Calculated properties

crystal & symmetry & system & functional & remark & result \\
\hline
Ta$_5$B$_2$Si & Fmmm & tin incorporated on the silicon sublattice, site fraction 1/4 & WC & doubtful: it includes the strain energy of another functional's geometry & substitution energy 2.68 eV \\
Sc2Zr2O7 & C2/m & (010) surface, 13.3 Å film & SevenNet-0 (machine-learned potential) & - & surface energy 0.95 J/m2 \\
Ag$_2$SiSeTe$_2$ (010) surface & Cmc2$_1$ & 11.1 Å slab & DFT (LDA) & - & electron affinity 4.50 eV \\
La$_3$Y$_2$Au$_3$ & - & (001) thin film, slab thickness of about 11 Å, indexed in the ordered cell, Y atoms nearest the surface replaced with Sc & DFT (LDA) & - & density of states within about 0.2 eV of the Fermi level 1.665 states/eV per atom \\
BaAl2S4 & P4/nbm & - & DFT-r2SCAN & - & mean electron effective mass 0.63 m_e \\
CsRbNbVN$_4$ & F$\bar{4}$3m & - & DFT-PBEsol & - & volume 19.5 Å³/atom \\
AuCr4GaS8 & F-43m & Zn substituting for Au, 1 in 4 & DFT-HSE06 & not the ground state; doubtful: it includes the strain energy of another functional's geometry & substitution energy -1.33 eV \\
ordered Al$_{0.5}$In$_{0.5}$Se & Cm & - & vdW-DF2 & - & bulk modulus 22 GPa \\
SrYPt$_2$P$_2$ (11$\bar{2}$0) surface & P$\bar{3}$m1 & 6.1 Å slab & DFT-HSE06 & - & calculated band gap 0.00 eV \\
Co$_4$Pt$_5$ & I4/mmm & gold incorporated on the platinum sublattice (next to 8 Co and 4 Pt), site fraction 1/15 & DFT-PBEsol & - & substitution energy 0.49 eV \\
Y$_4$AgSeS$_2$ & P2/m & chlorine incorporated on the sulfur sublattice (site 2 of 2), site fraction 1/8 & DFT-r2SCAN & - & lattice constant a 6.995 Å; lattice constant b 3.960 Å; lattice constant c 7.062 Å; mean distance from the doped site to its 6 nearest neighbours 2.920 Å; change in volume per atom 0.723 % \\
CdZn$_2$S$_3$ (11$\bar{2}$0) surface & R3m & 7.8 Å slab & HISS & - & ionization energy 7.16 eV \\
Ni3Ge4 & C2/m & (001) surface, 9.3 Å film & PET-OMat-S (machine-learned potential) & - & surface energy 1.09 J/m2 \\
ZnSiO3 & R3m & (11-20) surface, 11.0 Å film & sX-LDA & - & calculated smallest direct gap 4.707 eV \\
ZrGa$_2$Al$_3$ & - & (001) thin film, slab thickness of about 12 Å, indexed in the ordered cell, Al atoms nearest the surface replaced with Ge & HISS & - & calculated band gap 0.00 eV \\
Li6CuB4O10 & P1 & neutral Cu-on-B antisite (site 2 of 4), 42-atom cell & DSH & doubtful & calculated widest gap near the Fermi level 4.396 eV \\